Simulation summary

BI3 on Mo(321) by detailed balance with unit sticking on r²SCAN+rVV10//rev-vdW-DF2 (remark: the same calculation in rev-vdW-DF2 missed its lab check on binding energies; an adsorbate has partly split; some starts fell apart, so it may be short-lived) → log10 of the desorption rate constant in s⁻¹ at 200 °C -12.0, log10 of the desorption rate constant in s⁻¹ at 300 °C -7.2, log10 of the desorption rate constant in s⁻¹ at 400 °C -3.8